rev-vdW-DF2 predicts that Ir(CH2CH)(C2H4)(acac) adsorbed on Ir(100) (acac: acetylacetonate) has a nearest-neighbour distance from adsorbate Ir to surface Ir of 2.60 angstrom, a smallest bond length between C of the adsorbate and Ir of the surface of 2.06 angstrom, a smallest bond length between O of the adsorbate and Ir of the surface of 2.00 angstrom, a longest Ir-C bond length in the adsorbate of 2.19 angstrom, a longest C-C bond length in the adsorbate of 1.52 angstrom and an Ir–O bond length in the adsorbate of 2.35 angstrom.